Compound	Symmetry	System	Functional	Remark	Conduction-band effective mass [m_e]
trigonal calcium nitride fluoride (Ca2NF)	P-3m1, #164	-	r2SCAN	-	0.39
trigonal Ba3SrNb2O9	P-3m1, #164	(0001) in-plane biaxial strain of -1.5%	PBE	doubtful	0.77